Calculated properties

formula	system	functional	remark	result
amorphous InGaZnO₄ cooled from the melt at 3 K/ps	O atom (neighbours Ga at 1.85 Å (which has 4 O), Ga at 1.90 Å (4 O), In at 2.08 Å (5 O); 2.53 Å from the defect) at an O vacancy holding one H (charge +1; as H on metal; the missing O was bonded to 1 In and 2 Ga; nearest metals Ga at 1.5 Å, Ga at 2.0 Å, In at 2.5 Å, In at 3.2 Å and Ga at 3.6 Å)	r2SCAN ΔSCF	not checked against measurements; a learned potential made the glass; includes a lasting rearrangement of the glass; without the cell's charged background, about 0.2 eV higher per unit of positive charge	core-level O 1s binding-energy shift (relative to its element's mean in the defect-free film) 0.89 eV
α-cristobalite SiO₂(101) with a surface Si–CH₃ density of 4.9 nm⁻²	O atom (in CO; bonded to C) of reacted CO (turned into C2H3O (with CH3 from the slab, on Si)), adsorption density 0.61 nm⁻²	r2SCAN ΔSCF on r2SCAN+rVV10 geometries	not checked against measurements; other products may be lower	core-level O 1s binding-energy shift (relative to O bonded to C in gaseous CO) -5.83 eV; initial-state part of the O 1s shift (relative to O bonded to C in gaseous CO) -3.04 eV; final-state (screening) part of the O 1s shift (relative to O bonded to C in gaseous CO) -2.79 eV
amorphous In-Ga-Zn oxide (In:Ga:Zn = 3:2:1)	O atom (neighbours Ga at 1.83 Å (which has 4 O), Ga at 1.88 Å (4 O), Ga at 1.92 Å (5 O); 2.4 Å from the defect) at an O vacancy (charge 0; the missing O was bonded to 2 In and 2 Ga; nearest metals In at 1.9 Å, Ga at 2.2 Å, In at 2.3 Å, Ga at 2.4 Å and In at 2.9 Å)	r2SCAN ΔSCF	not checked against measurements; a learned potential made the glass	core-level O 1s binding-energy shift (relative to its element's mean in the defect-free film) 0.82 eV
clean Ru(0001)	O atom (in CO; bonded to C; one of 2 alike) of the adsorbed product of the step Co(C5H5)(CO)* → Co(C5H5)* + CO* (earlier: CoCp(CO)2 dissociates at its bond to CO), adsorption density 0.99 nm⁻²	r2SCAN ΔSCF on r2SCAN+rVV10 geometries	not checked against measurements; not fully relaxed in its magnetic state; may be in another magnetic state; the product may have lower forms	core-level O 1s binding-energy shift (relative to O bonded to C in gaseous CoCp(CO)2, after adding the adsorbate-free surface's work function) -2.22 eV; initial-state part of the O 1s shift (relative to O bonded to C in gaseous CoCp(CO)2, after adding the adsorbate-free surface's work function) 0.37 eV; final-state (screening) part of the O 1s shift (relative to O bonded to C in gaseous CoCp(CO)2, after adding the adsorbate-free surface's work function) -2.59 eV